Simulation summary

With r2SCAN with spin–orbit coupling, we obtain for Sr₃In₂F₁₂ in P4/mbm, no. 127 a hole-band spin splitting of 0.00 meV, a valence-band linear Rashba/Dresselhaus spin-splitting coefficient of 0.00 eV Å, a CB spin splitting of 0.00 meV and a CB spin-splitting coefficient α of 0.00 eV Å.